Calculations on Ge$_3$Sn$_8$C in P3m1, No. 156 (-3% biaxial strain in the (0001) plane) with PET-OMat-S (machine-learned potential) yield a strain energy of 14.73 meV/atom and an average in-plane normal stress (+ tensile, − compressive) of -2.640 GPa.